Calculated properties

compound & space group & system & method & result \\
\hline
Cs2Te & Pnma & temperature: 600, bands: hse06, doping: 21 & Boltzmann transport at a constant relaxation time (r²SCAN's bands fitted to HSE06's, with spin-orbit coupling) & maximum n-type power factor at 600 K (τ = 10 fs) 6.4 μW/(cm K²); maximum n-type power factor along the best axis at 600 K (τ = 10 fs) 7.6 μW/(cm K²); ratio of the maximum n-type power factor along the best axis to the worst-axis power factor at the same carrier concentration and 600 K 1.6; S (p-type, 10²¹ cm⁻³, 600 K, constant τ) 125 uV/K; m*$_{cond}$ (p = 10²¹ cm⁻³, T = 600 K) 6.63 m_0; hole complexity factor at 600 K and p = 10²¹ cm⁻³ 0.2 \\
Ag$_3$PSe$_4$ & C2 & temperature: 600, bands: hse06, doping: 21 & Boltzmann transport at a constant relaxation time (r²SCAN's bands fitted to HSE06's, with spin-orbit coupling) & maximum n-type power factor at 600 K (τ = 10 fs) 5.2 μW/(cm K²); maximum n-type power factor along the best axis at 600 K (τ = 10 fs) 21.2 μW/(cm K²); ratio of the maximum n-type power factor along the best axis to the worst-axis power factor at the same carrier concentration and 600 K 2.1; S (p-type, 10²¹ cm⁻³, 600 K, constant τ) 159 uV/K; m*$_{cond}$ (p = 10²¹ cm⁻³, T = 600 K) 1.68 m_0; hole complexity factor at 600 K and p = 10²¹ cm⁻³ 2.8 \\
Cu$_2$CdSiS$_4$ & Pc & - & Boltzmann transport at a constant relaxation time (r²SCAN's bands fitted to HSE06's, with spin-orbit coupling) & maximum n-type power factor at 600 K (τ = 10 fs) 5.3 μW/(cm K²); maximum n-type power factor along the best axis at 600 K (τ = 10 fs) 5.7 μW/(cm K²); maximum p-type power factor at 600 K (τ = 10 fs) 25.5 μW/(cm K²); maximum p-type power factor along the best axis at 600 K (τ = 10 fs) 38.0 μW/(cm K²); m*$_{cond}$ (p = 10²¹ cm⁻³, T = 600 K) 2.30 m_0; S (p-type, 10²¹ cm⁻³, 600 K, constant τ) 144 uV/K \\
Cs2MgHgBr6 & Fm-3m & temperature: 600, bands: hse06, doping: 21 & Boltzmann transport at a constant relaxation time (r²SCAN's bands fitted to HSE06's, with spin-orbit coupling) & maximum n-type power factor at 600 K (τ = 10 fs) 5.0 μW/(cm K²); maximum n-type power factor along the best axis at 600 K (τ = 10 fs) 5.0 μW/(cm K²); ratio of the maximum n-type power factor along the best axis to the worst-axis power factor at the same carrier concentration and 600 K 1.0; S (p-type, 10²¹ cm⁻³, 600 K, constant τ) 167 uV/K; m*$_{cond}$ (p = 10²¹ cm⁻³, T = 600 K) 3.06 m_0; hole complexity factor at 600 K and p = 10²¹ cm⁻³ 1.3 \\
realgar (tetraarsenic tetrasulfide) & P2$_1$/c & - & Boltzmann transport at a constant relaxation time (r²SCAN's bands fitted to HSE06's, with spin-orbit coupling) & maximum n-type power factor at 600 K (τ = 10 fs) 12.2 μW/(cm K²); maximum n-type power factor along the best axis at 600 K (τ = 10 fs) 18.5 μW/(cm K²); maximum p-type power factor at 600 K (τ = 10 fs) 13.6 μW/(cm K²); maximum p-type power factor along the best axis at 600 K (τ = 10 fs) 17.7 μW/(cm K²); m*$_{cond}$ (n-type, n = 10²¹ cm⁻³, T = 600 K) 3.12 m_0; thermopower at 600 K for electron doping of 10²¹ cm⁻³ within the constant scattering time approximation -92 uV/K \\
ZnAl$_2$GeN$_4$ & I$\bar{4}$ & temperature: 600, bands: hse06, doping: 21 & Boltzmann transport at a constant relaxation time (r²SCAN's bands fitted to HSE06's, with spin-orbit coupling) & maximum n-type power factor at 600 K (τ = 10 fs) 6.1 μW/(cm K²); maximum n-type power factor along the best axis at 600 K (τ = 10 fs) 6.3 μW/(cm K²); ratio of the maximum n-type power factor along the best axis to the worst-axis power factor at the same carrier concentration and 600 K 1.1; S (p-type, 10²¹ cm⁻³, 600 K, constant τ) 216 uV/K; m*$_{cond}$ (p = 10²¹ cm⁻³, T = 600 K) 1.52 m_0; hole complexity factor at 600 K and p = 10²¹ cm⁻³ 6.9 \\
beta-lithium nitride & P6$_3$/mmc & temperature: 600, bands: hse06, doping: 21 & Boltzmann transport at a constant relaxation time (r²SCAN's bands fitted to HSE06's, with spin-orbit coupling) & maximum n-type power factor at 600 K (τ = 10 fs) 14.0 μW/(cm K²); maximum n-type power factor along the best axis at 600 K (τ = 10 fs) 18.1 μW/(cm K²); ratio of the maximum n-type power factor along the best axis to the worst-axis power factor at the same carrier concentration and 600 K 1.5; S (p-type, 10²¹ cm⁻³, 600 K, constant τ) 144 uV/K; m*$_{cond}$ (p = 10²¹ cm⁻³, T = 600 K) 1.66 m_0; hole complexity factor at 600 K and p = 10²¹ cm⁻³ 2.3 \\
LiZn$_2$AlS$_4$ & I$\bar{4}$ & temperature: 600, bands: hse06, doping: 21 & Boltzmann transport at a constant relaxation time (r²SCAN's bands fitted to HSE06's, with spin-orbit coupling) & maximum n-type power factor at 600 K (τ = 10 fs) 6.7 μW/(cm K²); maximum n-type power factor along the best axis at 600 K (τ = 10 fs) 6.9 μW/(cm K²); ratio of the maximum n-type power factor along the best axis to the worst-axis power factor at the same carrier concentration and 600 K 1.0; S (p-type, 10²¹ cm⁻³, 600 K, constant τ) 162 uV/K; m*$_{cond}$ (p = 10²¹ cm⁻³, T = 600 K) 1.25 m_0; hole complexity factor at 600 K and p = 10²¹ cm⁻³ 4.5 \\